Simulation summary

Formula, System, Functional, Remark, Result
bare (110)-oriented RuAl surface, "ordered monolayer of the alkyne C20H38 (R-C≡CH → RCC* + ½ H2, R = octadecyl), 3.19 molecules/nm², 2 per cell", rev-vdW-DF2, r2SCAN+rVV10's magnetism here may be an artefact, total number of gauche linkages in the tails 0 per cell; ⟨N_bonds⟩ (molecule–surface) 4 per molecule; mean bond length between adsorbate C and surface Ru 2.04 Å; mean bond length between adsorbate C and surface Al 2.28 Å
adsorbate-free Au(111) surface, "ordered monolayer of the carboxylic acid C12H25NO2 (R-COOH → RCOO* + ½ H2, R = 11-aminoundecyl), 5.49 molecules/nm², 2 per cell", rev-vdW-DF2, without the herringbone reconstruction, total number of gauche linkages in the tails 0 per cell; ⟨N_bonds⟩ (molecule–surface) 2 per molecule; mean bond length between adsorbate O and surface Au 2.23 Å
adsorbate-free Pt(111) surface, "ordered monolayer of the phosphonic acid C4H11O3P (R-PO(OH)2 → RPO3H* + ½ H2, R = butyl), 3.75 molecules/nm², 1 per cell", rev-vdW-DF2, -, total number of gauche linkages in the tails 0 per cell; ⟨N_bonds⟩ (molecule–surface) 2 per molecule; mean bond length between adsorbate O and surface Pt 2.17 Å
adsorbate-free Ru(0001) surface, "ordered monolayer of the amine C10H6F17N (R-NH2 → RNH2*, R = 1H,1H,2H,2H-perfluorodecyl), 2.27 molecules/nm², 1 per cell", rev-vdW-DF2, -, total number of gauche linkages in the tails 0 per cell; ⟨N_bonds⟩ (molecule–surface) 1 per molecule; adsorbate–substrate bond distance r(N–Ru) 2.22 Å
bare Pd(111), "ordered monolayer of the amine C12H27N (R-NH2 → RNH2*, R = dodecyl), 3.81 molecules per nm², 1 per cell", rev-vdW-DF2, r2SCAN+rVV10's magnetism here may be an artefact, total number of gauche linkages in the tails 0 per cell; ⟨N_bonds⟩ (molecule–surface) 1 per molecule; adsorbate–substrate bond distance r(N–Pd) 2.17 Å
adsorbate-free Ag(111) surface, "ordered monolayer of the phosphonic acid C11H25O3P (R-PO(OH)2 → RPO3H* + ½ H2, R = undecyl), 4.63 molecules/nm², 1 per cell", rev-vdW-DF2, -, total number of gauche linkages in the tails 0 per cell; ⟨N_bonds⟩ (molecule–surface) 3 per molecule; mean bond length between adsorbate O and surface Ag 2.40 Å
bare MgO(100), "ordered monolayer of the thiol C8H18S (R-SH → RS* + H*, R = octyl, H* on a surface anion), 3.25 molecules per nm², 2 per cell", rev-vdW-DF2, "protons moved, so the layer isn't quite the equation's product", total number of gauche linkages in the tails 0 per cell; ⟨N_bonds⟩ (molecule–surface) 1 per molecule; mean bond length between adsorbate S and surface Mg 2.68 Å
bare rutile TiO2(110), "ordered monolayer of the sulfonic acid C12H26O3S (R-SO3H → RSO3* + H*, R = dodecyl, H* on a surface anion), 2.61 molecules per nm², 1 per cell", rev-vdW-DF2, sensitive to the slab's thickness, total number of gauche linkages in the tails 0 per cell; ⟨N_bonds⟩ (molecule–surface) 2 per molecule; mean bond length between adsorbate O and surface Ti 2.08 Å
bare AlN(10-10), "ordered monolayer of the phosphonic acid C12H27O3P (R-PO(OH)2 → RPO3H* + H*, R = dodecyl, H* on a surface anion), 4.32 molecules per nm², 2 per cell", rev-vdW-DF2, "protons moved, so the layer isn't quite the equation's product; the molecules pull a cation off the surface, and may etch it", total number of gauche linkages in the tails 0 per cell; ⟨N_bonds⟩ (molecule–surface) 3 per molecule; mean bond length between adsorbate O and surface Al 1.84 Å
H-terminated Ge(111) (one H per surface Ge atom), "ordered monolayer of the alkene C12H7F17 (Ge-H* + R-CH=CH2 → Ge-CH2CH2R*, R = 1H,1H,2H,2H-perfluorodecyl), 3.61 molecules/nm², 2 per cell", rev-vdW-DF2, -, total number of gauche linkages in the tails 0 per cell; ⟨N_bonds⟩ (molecule–surface) 1 per molecule; mean bond length between adsorbate C and surface Ge 2.00 Å
"bare WC(0001), ending in W", "ordered monolayer of the phosphonic acid C8H19O3P (R-PO(OH)2 → RPO3H* + ½ H2, R = octyl), 3.42 molecules/nm², 1 per cell", rev-vdW-DF2, -, total number of gauche linkages in the tails 0 per cell; ⟨N_bonds⟩ (molecule–surface) 3 per molecule; mean bond length between adsorbate O and surface W 2.28 Å